First-principles data

Crystal; Symmetry; Case; Theory; Theoretical bandgap [eV]; expt.
Cd5Se2Te3; Imm2; -; HISS; 1.6; CdSe0.4Te0.6 (alloy): band gap 1.32 eV (minimum of gap versus composition)
BaPdSn3; I4mm; -; DFT-PBEsol; 0.0; -
hafnium germanate (HfGeO4); P4/nbm; -; DD-r2SCANH; 6.6; -
AsBa2BiHg (110) surface; Cmc21; film 9.2 angstroms in thickness; DFT-HSE06; 1.1; -
FLuO3Se (010) surface; P21/m; film 10.3 angstroms in thickness; DFT-HSE06; 5.3; -
AuBrCa2O2; R-3m; -; DFT-PBEsol; 2.8; -
Hg3SSe2 (100) surface; Cmc21; film 12.8 angstroms in thickness; DFT-r2SCAN; 0.7; -
La2PSe; C2/c; -; HISS; 0.0; -
TaCu; P4/nmm; (110) surface, 7.9 Å film; r2SCAN+SOC; 0.0; -
Mg2SeTe; P3m1; -; DD-r2SCANH; 3.3; -
Bi2O8SiSr; P-3; -; r2SCAN0; 2.4; -
Co3Ta; P63/mmc; -; DFT-HSE06; 0.0; -
Ti2CSb; P63/mmc; -; DFT-r2SCAN; 0.0; -
Ga6SSeTe4; Cm; 2D form, layer count 2; HSE12; 2.4; -
C2N2Ti5V3; Cm; -; DFT-HSE06; 0.0; -
Pd4Ti3 (001) surface; I4/mmm; film 10.2 angstroms in thickness; DFT-HSE06; 0.0; -
Ca6HfS2Se6; I4/mmm; -; DFT-HSE06; 2.9; -
Nb2TaTiZn12; I4/mmm; -; HSEsol; 0.0; -
IrNiScY (110) surface; F-43m; film 9.2 angstroms in thickness; DFT-PBEsol; 0.0; -
AgBiPd6; P4/mmm; -; DFT (LDA); 0.0; -
HgMgSeTe3Zn2; Cm; -; evGW0@r2SCAN; 2.0; -
Cs4Hg4KRb3Te4; P222; -; DFT-HSE06; 2.4; -
AgAl4Cu2 (100) surface; I4mm; film 4.1 angstroms in thickness; DFT-HSE06; 0.0; -
RhTa5 (110) surface; P4/mmm; film 9.2 angstroms in thickness; DFT-PBEsol; 0.0; -
C4HfNb2Ta; R3m; -; DFT-PBEsol; 0.0; -
CoO6Te2Zn; P21/c; -; DFT-PBEsol; 0.2; -
K3S4W (001) surface; I-43m; film 7.6 angstroms in thickness; DFT-HSE06; 0.0; -
Co8Fe (100) surface; I4/mmm; film 7.4 angstroms in thickness; PBEsol+DMFT; 0.0; -
Ge2O9PbSi2; Ama2; -; mBJ; 5.0; -
AuNiSn3 (110) surface; P21/c; film 9.2 angstroms in thickness; N12; 0.0; -
Pb2SSn2Te3; C2/m; -; PBE0; 1.0; -
Au2Cu; Pnma; (010) surface, 6.0 Å film; WC; 0.0; -